Simulation summary

| crystal | symmetry | method | result |
|---|---|---|---|
| HgNbSe₃ | #1 | r2SCAN+rVV10 | density 6.90 g/cm³; energy above competing phases 39 meV/atom; cohesive energy 3.79 eV/atom |
| LaSc2N3 | P63/mmc | r²SCAN | energy of formation -1.65 eV per atom |
| Hg₂Cd₃Se₅ | #5 | r2SCAN+rVV10 | net moment 0.00 μB per atom |
| SrAlO₂F | #113 | r²SCAN | net moment 0.00 μB per atom |